Calculations on the gas-phase dissociative electron attachment e⁻ + GeH3(NHMe) → GeH2(NHMe)⁻ + H with ωB97M-V//ωB97X-D3(BJ) (remark: not checked against measurements) yield a thermochemical threshold energy at 0 K of 1.89 eV.
Calculations on the first transition state in the aqueous cleavage of the Si-O bond of Si(OH)3-OSn(OH)3 (a cluster model of a silicate of Sn) by water (3 further explicit waters, in pure water, associative path; at this point: Si-O forms and H transfer) with B3LYP-D4/C-PCM yield a Si-O distance (bond to the leaving group) of 1.715 Å, a magnitude of the imaginary frequency of 555 cm-1, a Si-O distance (forming bond) of 1.854 Å and an angle between the forming bond and the bond to the leaving group of 85 degrees.